Simulation summary

DD-r2SCAN gives Al on Si's site next to N on O's site in alpha-quartz SiO2 (P3221) (in its lowest form at each charge) (remark: depends on the cell's size; its two charges lie on unlike sites or axes; not checked against measurements) a pressure coefficient of ε(+1/0) − E_V of 129 meV/GPa and a d[E_C − ε(+1/0)]/dP of 0 meV/GPa.